Ni3Co5 in Pn-3m; r²SCAN; volume 11 Å^3/atom
WSnTiO7 in R-3m; r2SCAN+rVV10; volume 13 Å^3/atom
Fe2Cd2Mg5S10 in P-3m1; r2SCAN+rVV10; volume 19 Å^3/atom
AlGe4 in Cmcm; r²SCAN; volume 22 Å^3/atom
Bi2SiTe5 in P1; r2SCAN+rVV10; volume 34 Å^3/atom
InAuS2 in I-42m; r2SCAN+rVV10; volume 25 Å^3/atom
Mg5Se3 in P4/nmm; r2SCAN+rVV10; volume 21 Å^3/atom
CdBr2Cl3 in P-1; r2SCAN+rVV10; volume 28 Å^3/atom
Ac2Ge3 in I-42d; r²SCAN; volume 29 Å^3/atom
NbCu2BaN3 in Cmc21, without spin polarization; r²SCAN; volume 16 Å^3/atom
MnInO5As in C2/c; r2SCAN+U+rVV10; volume 13 Å^3/atom
Ga2Pt2Te5 in P-3m1; r2SCAN+rVV10; volume 27 Å^3/atom
HoBaLi3O4 in Pc; r²SCAN; volume 14 Å^3/atom
Mg10Ge3O16 in R-3m, no spin; r²SCAN; volume 10 Å^3/atom
GeTeSe in P21/c; r2SCAN+rVV10; volume 31 Å^3/atom
V5Fe2Si in Pn-3m; r²SCAN; volume 12 Å^3/atom